Calculated properties

Calculations on HgAl2S4 (space group I-4) with r²SCAN yield an rms displacement of Hg along c at 298 K of 0.155 Å, an rms thermal displacement of Hg atoms normal to the c axis at 298 K of 0.131 Å, an rms displacement of Al along c at 298 K of 0.100 Å, an rms thermal displacement of Al atoms normal to the c axis at 298 K of 0.103 Å, an rms displacement of S along c at 298 K of 0.109 Å and an rms thermal displacement of S atoms normal to the c axis at 298 K of 0.106 Å.